Calculations on OH on CH3C-precovered Ir(111) (5.8 CH3C/nm²) (surface cell area 1.03 nm²) with rev-vdW-DF2 yield a q_ads (Bader) of -0.47 e, a Δφ on adsorption of 0.12 eV and a highest harmonic wavenumber of the adsorbate of 3594 cm⁻¹.